Crystal  Space group  Theory  Result
Ag2V3BiO8  P2/c, no. 13  PBE+U  a-axis length 6.640 Å; unit-cell edge length b 6.103 Å; cell length c 10.54 Å; β (conventional cell) 121.1 deg
Pd2AuIn  Fm-3m, no. 225  DFT (PBE)  a-axis length 6.503 Å; calculated density 12.67 g cm⁻³; avg. NN distance rNN 2.816 Å